DFT results

Q: What does DFT (r2SCAN) give for a selenium-for-nitrogen substitution in Hf4ZnN2S [P-6m2, #187] (1-in-8 replacement) (remark: doubtful)?
A: The substitution energy E_sub is 3.94 eV.

Q: What does MS-PBEl give for a palladium-for-copper substitution (site 2 of 5) in SrZrCu10 [Pmmm, #47] (1-in-20 replacement) (remark: doubtful: it includes the strain energy of another functional's geometry)?
A: The substitution energy E_sub is -0.93 eV.

Q: What does PET-MAD-S 1.6 (machine-learned potential) give for Zn substituting for Nb in A15 Nb3Pt [Pm-3n] (1 in 24)?
A: The substitution energy E_sub is 0.28 eV.

Task: estimate the DFT (r2SCAN) result for Cd substituting for Ag in K2AgSb [Cmcm] (1 in 8) (remark: doubtful).
Answer: substitution energy E_sub 0.67 eV

Task: estimate the DFT (r2SCAN) result for a cadmium-for-aluminum substitution in Ca2AlO4 [I4/mmm, #139] (1-in-5 replacement) (remark: doubtful).
Answer: substitution energy E_sub 7.83 eV

Task: estimate the hybrid DFT (HSE06) result for a tellurium-for-arsenic substitution in Al6N3P2As [Pm, #6] (1-in-4 replacement) (remark: doubtful: it includes the strain energy of another functional's geometry).
Answer: substitution energy E_sub 1.52 eV

Task: estimate the DFT (LDA) result for Sr substituting for Nb in fergusonite YNbO4 [C2/c] (1 in 4) (remark: doubtful: it includes the strain energy of another functional's geometry).
Answer: substitution energy E_sub 8.44 eV

Q: What does DFT (PBEsol) give for a nitrogen-for-carbon substitution in TiCrC2 [P6_3/mmc, #194] (1-in-16 replacement)?
A: The substitution energy E_sub is -1.40 eV.

Task: estimate the DFT (PBEsol) result for a copper-for-iron substitution in FeCo2Ga [Fm-3m, #225] (1-in-8 replacement).
Answer: substitution energy E_sub 0.86 eV

Task: estimate the r2SCAN+SOC result for a selenium-for-phosphorus substitution in BaIrP [P2_13, #198] (1-in-8 replacement) (remark: doubtful: it includes the strain energy of another functional's geometry).
Answer: substitution energy E_sub 0.31 eV

Q: What does DFT (PBEsol) give for a phosphorus-for-arsenic substitution in chalcopyrite cadmium germanium arsenide [I-42d, #122] (1-in-16 replacement)?
A: The substitution energy E_sub is -0.06 eV.

Q: What does MACE-MPA-0 (machine-learned potential) give for a silicon-for-aluminum substitution in Ag7Al [Fm-3m, #225] (1-in-4 replacement)?
A: The substitution energy E_sub is 0.90 eV.